First-principles data

hydroxylated (-111) face of monoclinic-phase HfO2 bearing 2.3 terminal and 2.3 bridging OH groups per square nanometer, S atom (bonded to 2 C, and to Hf of the surface) of intact adsorbed thiophene, 0.76 nm⁻² coverage
functional: HSE06 ΔSCF on r2SCAN+rVV10 geometries
remark: not checked against measurements
core-level S 2p3/2 binding-energy shift (relative to S bonded to 2 C in gaseous thiophene): -0.41 eV

polar orthorhombic (Pca21) HfO2 with Ce on 37.5% of the cation sites, stress-free, one quasi-random Hf20Ce12O64 cell, single domain, axis 1 the long one and 3 along the polarization as counted from fluorite
functional: r2SCAN+rVV10
remark: the polar phase is strongly distorted; functionals disagree widely
clamped-ion piezoelectric constant e33: 0.47 C/m²
internal-strain part of the piezoelectric constant e33: 0.40 C/m²

reaction Si2Cl6* → 2 SiCl3* on Ni-terminated δ-Ni2Si(100) (axes b < a < c)
functional: harmonic transition-state theory on RPBE//rev-vdW-DF2
remark: only an estimate, as no saddle converged
log10 of the backward rate constant in s⁻¹ (300 °C, per site at unit coverages): -8.6
log10 of the reaction probability per collision from the gas (300 °C): -12.3

Si2N2O in Cmc21, F on O's site next to a vacancy of N, charge -1, spin 1/2, about C1 symmetry
functional: hybrid DFT (HSE06)
net spin on all the F atoms: 0.02 electrons
net spin on all the N atoms: 0.20 electrons
net spin on all the O atoms: 0.04 electrons
net spin on all the Si atoms: 0.74 electrons